Calculated properties

B2GP-PLYP-D3(BJ)//ωB97X-D3(BJ) run on electron ionization of gaseous NiH with loss of a neutral hydrogen atom to leave Ni⁺ + 2e⁻ (remark: not checked against measurements; the double hybrid and the other functionals disagree; spin-contaminated) finished: thermodynamic threshold (T = 0 K) = 9.59 eV
B2GP-PLYP-D3(BJ)//ωB97X-D3(BJ) run on the gas-phase dissociative ionization e⁻ + Hf(OMe)2 → Hf(OMe) + OCH3⁺ (rearranged) + 2 e⁻ (remark: not checked against measurements) finished: thermodynamic threshold (T = 0 K) = 12.48 eV
ωB97M-V//ωB97X-D3(BJ) run on dipolar dissociation (DD) channel e⁻ + MoF3Cl2 → F⁻ + [MoF2Cl2]⁺ + e⁻ (gas phase) (remark: not checked against measurements) finished: thermodynamic threshold (T = 0 K) = 9.45 eV
r2SCAN-D4//ωB97X-D3(BJ) run on gas-phase dissociative ionization e⁻ + Sn(O)Me2 → Sn(O)Me⁺ (rearranged) + CH3 + 2 e⁻ (remark: not checked against measurements) finished: thermodynamic threshold (T = 0 K) = 7.60 eV
r2SCAN-D4//ωB97X-D3(BJ) run on gas-phase dissociative ionization e⁻ + Hdmamp → CH2NMe2⁺ + (CH3)2COH + 2 e⁻, parent molecule: 1-dimethylamino-2-methyl-2-propanol finished: thermodynamic threshold (T = 0 K) = 8.50 eV
B2GP-PLYP-D3(BJ)//ωB97X-D3(BJ) run on dipolar dissociation (DD) channel e⁻ + IrClBr3 → Cl⁻ + [IrBr3]⁺ + e⁻ (gas phase) (remark: not checked against measurements; a ground state's spin is unsure) finished: thermodynamic threshold (T = 0 K) = 7.80 eV
B2GP-PLYP-D3(BJ)//ωB97X-D3(BJ) run on gas-phase dissociative ionization e⁻ + Sn(allyl)2 → Sn(allyl) + allyl⁺ + 2 e⁻ (remark: not checked against measurements) finished: thermodynamic threshold (T = 0 K) = 9.81 eV
r2SCAN-D4//ωB97X-D3(BJ) run on gas-phase dissociative electron attachment e⁻ + Hf(NMe2)2(OEt) → Hf(NMe2)2 + OEt⁻ (remark: not checked against measurements) finished: thermodynamic threshold (T = 0 K) = 3.62 eV